DFT results

At the rev-vdW-DF2 level, an ordered monolayer of the carboxylic acid C7H5F9O2 (R-COOH → RCOO* + ½ H2, R = 1H,1H,2H,2H-perfluorohexyl) on clean platinum (111) surface (remark: this kind of calculation missed its lab check) shows a most favourable monolayer density in terms of energy per molecule (of 2.5, 3 and 3.75) of 2.50 molecules/nm².
At the rev-vdW-DF2 level, solid C12H28GeN2S2Te (SMILES CN(C)CC(C)(C)[S][Ge]1([Te-])[S]C(C)(C)C[N+]1(C)C) (4 formula units per primitive cell of the P21/c molecular crystal) shows a D_calc of 1.735 g cm⁻³ and a unit-cell length along the unique axis of 19.292 angstrom.
At the r2SCAN level, an O atom (bonded to 2 In and 2 Ga; to 1 In and 2 Ga without the defect; 3.56 Å from the defect) at an O vacancy holding one H (charge -1; as H on metal; the missing O was bonded to 3 In and 1 Ga; nearest metals Ga at 1.9 Å, In at 2.4 Å, In at 2.6 Å, In at 2.7 Å and In at 3.1 Å) in amorphous In-Ga-O with In:Ga = 1:1 (remark: such values missed their lab check; a learned potential made the glass; it may ionize in a larger cell; metals trap two of the electrons, and in HSE06 such forms are almost never as stable as charge +1; includes a lasting rearrangement of the glass) shows a NQCC C_Q for ¹⁷O of -3.88 MHz and an asymmetry parameter η of the electric field gradient tensor of 0.49.
According to DD-r²SCAN, substitutional sodium on the gallium site in β-gallium(III) oxide (C2/m) (gallium site having 6 oxygen neighbours, mean distance 2.00 Å, excess of spin-up over spin-down worth 1 μB at charge +1 and 0 μB at charge 0) (remark: such barriers missed their lab check, and real ones can be far lower) has a height of the crossing point above the initial-state minimum in the configuration coordinate diagram, electron capture at q = +1 of 1.03 eV and an electron capture barrier from Marcus theory (initial charge state +1) of 1.10 eV.
At the ωB97M-V/C-PCM//B3LYP-D4 level, Ge–O bond cleavage in Ge(OH)F2-OSiH3 (a cluster model of SiGe oxide) by HF and H3O⁺ in aqueous solution (3 additional explicit water molecules, 1 M preassociated etchant, associative pathway) (remark: this method missed its lab check; the change with temperature is unreliable) shows a lg(k/s⁻¹) per bond from Eyring theory at 80 °C and c(preassociated etchant) = 1 mol/L of 5.8.
According to HISS, As_Ga near the Al2O3/GaAs(001) interface with As termination of the GaAs (5.2 Å toward the GaAs interior from interface 2, at the lower, As-terminated (001) face of GaAs against Al2O3, 4 As neighbour shell) (remark: one site in one model; the same calculation in HSE06 missed its lab check) has a thermodynamic charge-state transition energy (+2/+1) from the valence band top of GaAs of 0.51 eV and a thermodynamic charge-state transition energy (+1/0) from the valence band top of GaAs of 0.86 eV.
At the PBEsol on r²SCAN geometries level, palladium impurity atoms dissolved in divanadium nitride (P-31m) (element-rich limits at μi = μi(pure element) or where a vacancy formation energy reaches zero, other compounds neglected) (remark: the same calculation in r2SCAN missed its lab check) shows an equilibrium activation energy Q for diffusion via V vacancies in the V-rich limit, measured from its lowest-energy site of 5.37 eV and an activation energy for V-vacancy-mediated diffusion at equilibrium under N-rich conditions, referenced to the most stable site of 3.69 eV.
According to r²SCAN+rVV10, the reaction Si-C + H2 → Si-H + H-C of one molecule with one Si-C bond in amorphous hydrogenated silicon carbonitride (a-SiCN:H) containing 21 at.% hydrogen (Si46N32C26H28 model) (single typical site: bond length 1.91 Å, Si under attack with 2 N and 2 C neighbors, departing C with 1 H and 3 Si neighbors and angles to the bond of 97°, 112° and 127°) (remark: this method missed its lab check on reaction energies; the glass is a bond-switching model; this glass's gap and easiest reactions may be those of defects) has a reaction free energy (25 °C, 1 bar of each gas) of 2.32 eV, a reaction free energy (400 °C, 1 bar of each gas) of 2.83 eV and a reaction free energy (900 °C, 1 bar of each gas) of 3.53 eV.
According to r²SCAN+rVV10, a polar Pca2_1 HfO2(111) slab between the (0001) faces of two ruthenium electrodes shorted together (6 cation planes thick, hcp Ru strained to fit the film, abrupt single-domain model, polarization counted from cubic fluorite, polarized from bottom to top, with one O vacancy just above cation plane 5 from the bottom (by its place in the cubic fluorite), on a site that is fourfold in the bulk, one per 45 Å², neutral cell, planes counted from the interface that the polarization points away from) (remark: not checked against measurements) has a DOS at the Fermi level in cation layer 1 of 0.12 per eV per cation, a DOS at the Fermi level in cation layer 2 of 0.0058 per eV per cation, a DOS at the Fermi level in cation layer 3 of 0.00034 per eV per cation, a DOS at the Fermi level in cation layer 4 of 0.00069 per eV per cation, a DOS at the Fermi level in cation layer 5 of 0.0087 per eV per cation and a DOS at the Fermi level in cation layer 6 of 0.19 per eV per cation.
According to HSE06 on r²SCAN geometries, a Ga atom (bonded to 4 O; 3.63 Å from the defect) at an O vacancy (charge 0; the missing O was bonded to 1 In and 2 Ga; nearest metals In at 1.7 Å, Ga at 1.8 Å, Ga at 2.8 Å, Ga at 3.1 Å and In at 3.3 Å) in amorphous In-Ga oxide (In:Ga = 1:2) (remark: such values missed their lab check; a learned potential made the glass; includes a lasting rearrangement of the glass) has a C_Q (e²qQ/h) of ⁷¹Ga of 18.8 MHz.
At the r2SCAN level, a Ga atom (neighbours O at 1.82, 1.87 and 1.88 Å; H at 1.54 Å; nearest metal Ga at 2.72 Å; 1.54 Å from the defect) at an O vacancy with one H 3.5 Å away (charge -1; as H on metal; the missing O was bonded to 2 Ga and 1 Zn; the metals nearest to the vacant site are Ga at 1.3 Å, Ga at 1.8 Å, Zn at 2.1 Å, Ga at 3.2 Å and Ga at 3.5 Å) in amorphous Ga-Zn-O with Ga:Zn = 2:1 (remark: not checked against measurements; a learned potential made the glass; metals trap two of the electrons; without the cell's charged background, about 0.2 eV higher per unit of positive charge; with the core hole its sign may differ) shows an initial-state chemical shift of the Ga 1s binding energy from its mean in the defect-free film of -0.25 eV and an initial-state Ga 1s core-level binding energy shift relative to the same atom in the defect-free structure of 0.04 eV.
According to rev-vdW-DF2, the atomic F adsorbate on the Si-terminated PtSi (011) facet (b < a < c setting, F coverage 1.3 nm⁻², lowest-energy site) has a maximum host-atom displacement Δr_max of 0.11 angstrom and a host deformation energy of 0.05 eV.
According to r2SCAN, substitutional magnesium on the silicon site in zinc blende Ge0.5Si0.5 (ordered configuration, charge state 0, spin S = 2/2) (remark: rough, as its electronic state depends on the k-points) has a distance of the magnesium atom from its nominal lattice position of 0.01 angstrom.
At the HSE06 on r²SCAN geometries level, a Ga atom (bonded to 4 O; 2.91 Å from the defect) at an O vacancy holding one H (charge -1; as H on metal; the missing O was bonded to 2 In and 1 Ga; nearest metals In at 2.0 Å, Ga at 2.2 Å, In at 2.3 Å, In at 3.4 Å and Ga at 3.6 Å) in a-InGaZnO (In:Ga:Zn = 3:1:1) (remark: such values missed their lab check; a learned potential made the glass; metals trap two of the electrons, and in HSE06 such forms are almost never as stable as charge +1) shows a C_Q (e²qQ/h) of ⁷¹Ga of -14.8 MHz.
At the HSE06 on r²SCAN geometries level, As_Ga substitutional defect in the Ga core of a pure-edge Lomer dislocation in gallium phosphide (F-43m) (Burgers vector 1/2⟨110⟩, line along ⟨110⟩, glide plane (001), core structure: 5/7 ring, one defect per 15.4 Å of line) (remark: not checked against measurements; the crystal between the cell's cores is strongly sheared) shows a ground-state charge of the core-segregated defect with EF at the middle of the band gap of 2 e, an equilibrium charge state q in the bulk for EF = E_VBM + Eg/2 of 1 e, a +2/+1 charge-state transition energy in the bulk crystal, away from the dislocation, referenced to the bulk valence band edge of 0.80 eV, a +1/0 charge-state transition energy in the bulk crystal, away from the dislocation, referenced to the bulk valence band edge of 1.19 eV and a 0/-1 charge-state transition energy in the bulk crystal, away from the dislocation, referenced to the bulk valence band edge of 2.19 eV.
At the r2SCAN level, the (211) iron monoaluminide surface (Pm-3m) (16.2 Å slab, relaxed in a 1×1 cell, cleaved through a shared atomic plane, Al-terminated face (opposite face Fe-terminated), Fe atom 1.19 Å below the topmost atom) (remark: a lower, probably false magnetic state was set aside) shows an atomic displacement along the outward surface normal from the bulk-truncated position of -0.08 angstrom, a displacement parallel to the surface from the ideal bulk site of 0.29 angstrom, a Bader charge of -2.45 e and a nearest Fe–Al separation of 2.32 angstrom.
At the r2SCAN level, an ordered alloy with Sn substituting for 1 of 16 Ge atoms in germanium (Fd-3m) (neutral Ge15Sn supercell, space group F-43m, (111)[11-2] shear, all other stress components relaxed) shows an ε⊥ (normal to the slip plane) at shear strain γ = 1.4% of 0.0 %, an ε⊥ (normal to the slip plane) at shear strain γ = 3.5% of 0.1 %, an ε⊥ (normal to the slip plane) at shear strain γ = 7% of 0.2 %, an ε⊥ (normal to the slip plane) at shear strain γ = 10.5% of 0.3 %, an ε⊥ (normal to the slip plane) at shear strain γ = 14% of 0.4 % and an ε⊥ (normal to the slip plane) at shear strain γ = 17.5% of 0.4 %.
At the r2SCAN level, a self-supporting film (orientation (11-20), thickness 1 nm) of Al3Ni2 (P-3m1) (number of atomic layers N = 5) shows a relaxed interlayer spacing d_1,2 (layers numbered from the top) of 1.975 angstrom, a relaxed interlayer spacing d_2,3 (layers numbered from the top) of 2.005 angstrom and a relaxed interlayer spacing d_3,4 (layers numbered from the top) of 2.005 angstrom.
According to r²SCAN+rVV10, the etch step (*O)Si(CH3)3 + HF(g) + H2O(g) → (*O)SiF(CH3)2 + CH4(g) + H2O(g) (HF replacing CH3, with H2O as the proton's relay) on trimethylsilylated α-cristobalite SiO2(101) with 2.4 OSiMe3 and 2.4 OH per nm² (1.63 nm² slab cell) (remark: not checked against measurements) has an E_ads of both molecules together before reaction (negative if bound) of -1.49 eV, an E_rxn, isolated reactants to isolated products of -1.98 eV, an energy of reaction from the isolated reactants to the adsorbed products, without desorption of -2.44 eV and a co-desorption energy of the two gaseous products of 0.46 eV.
At the r2SCAN level, a self-supporting film (orientation (111), thickness 1.24 nm) of titanium disilicide (Fddd) (a < b < c setting, 20 atomic layers, Si-terminated on both faces with the cut 0.28 Å above the next Si layer, ordered N adlayer of 4.4 atoms/nm² on the top face, 300 K, current along [10-1]) (remark: not checked against measurements) shows a ballistic-limit G/W of 5.58 G₀/nm, a Sharvin conductance per unit cross section GSh/A of 0.349 ×10¹⁵ S/m², a bulk-normalized ballistic conductance per area of 0.598 and a CRTA conductivity divided by the bulk value at identical τ of 0.285.
At the LAK with a full core hole on r²SCAN geometries level, an O atom (neighbours Zn at 2.02 Å (which has 4 O), Zn at 2.06 Å (4 O), Zn at 2.07 Å (4 O), Zn at 2.11 Å (4 O), Zn at 2.16 Å (5 O)) in amorphous In-Zn-O with In:Zn = 1:5 (quenched sample no. 5, free of defects, convolved with a 1 eV broadening function, energies calibrated on the observed peak of ZnO) (remark: such values missed their lab check; a learned potential made the glass) shows an oxygen K-edge photoabsorption onset (defined by σ reaching 0.25 Mb) of 532.29 eV, a centroid energy of the O K-edge absorption spectrum between 528 and 548 eV of 538.24 eV, an O K-edge NEXAFS peak position (1st of 2) of 534.7 eV and an O K-edge absorption peak energy (2nd of 2 peaks) of 544.9 eV.
At the r²SCAN+rVV10//rev-vdW-DF2 level, the reaction Ru(Me-amd)2(CO)2* → Ru(Me-amd)(CO)2* + Me-amd* on Ru(0001) precovered with 5.0 CH3 per nm² (1.59 nm² cell, Me-amd: N,N'-dimethylacetamidinate) (remark: the same calculation in rev-vdW-DF2 missed its lab check on clean surfaces' barriers; DFT didn't follow the whole path) shows a transition-state energy relative to the adsorbed reactant of 0.56 eV.
At the r²SCAN-D4//ωB97X-D3(BJ) level, the gas-phase ion-pair formation e⁻ + GeCl3(NMe2) → GeCl3⁻ + NMe2⁺ (rearranged) + e⁻ (remark: not checked against measurements) shows a minimum energy thermochemically required for the reaction at 0 K of 5.03 eV.
According to HSE06-D3(BJ) on r²SCAN+rVV10 geometries, a parallel bilayer of H-WTe2 in AbA AbA stacking (stacking order: bottom → top, anions: uppercase) (remark: not checked against measurements; sensitive to the layer spacing, which this method didn't relax) has a total energy relative to the AbA BcB configuration of 182.57 meV per unit cell.